SevenNet-l3i5 (machine-learned potential) run on monoclinic HfZrO4 (space group P2_1), +3.6% (010) biaxial strain, out-of-plane dimension fixed finished: strain-induced change in total energy = 35.97 meV/atom, mean biaxial stress (tension positive) = 12.11 GPa
EAM (force field) run on monoclinic CuZr (space group Cm), uniaxial strain ε = +2.4% along [100] (remark: doubtful: it relaxed to a cell whose proportions differ from the given one's by over 8%) finished: strain-induced change in total energy = 4.131 meV/atom, axial stress under uniaxial loading (tensile positive) = 2.939 GPa
MACE-MPA-0 (machine-learned potential) run on monoclinic CdZn4O5 (space group Cm), biaxially strained by -0.8% in the (001) plane finished: strain-induced change in total energy = 0.641 meV/atom, mean biaxial stress (tension positive) = -0.977 GPa
r2SCAN run on trigonal WMoSeTe2S (space group P3m1), biaxially strained by +1% in the (0001) plane (remark: doubtful: it includes the strain energy of another functional's geometry) finished: strain-induced change in total energy = -0.695 meV/atom
PBEsol run on orthorhombic TiTaSiGe (space group Pmmm), biaxially strained by -4.5% in the (001) plane finished: strain-induced change in total energy = 39.49 meV/atom, mean biaxial stress (tension positive) = -8.748 GPa
CHGNet 0.3.0 (machine-learned potential) run on rhombohedral ScBi2FeO6 (space group R3), biaxially strained by +0.5% in the (0001) plane finished: strain-induced change in total energy = 0.427 meV/atom, mean biaxial stress (tension positive) = 1.003 GPa
PET-OMat-S+D3(BJ) (machine-learned potential) run on trigonal In2AlSbAs2 (space group P3m1), biaxially strained by -1.6% in the (0001) plane finished: strain-induced change in total energy = 4.505 meV/atom, mean biaxial stress (tension positive) = -1.603 GPa
PET-OMat-S (machine-learned potential) run on InGaSeTe (space group Ima2), -2.4% biaxial strain in the (001) plane finished: strain-induced change in total energy = 5.161 meV/atom, mean biaxial stress (tension positive) = -1.216 GPa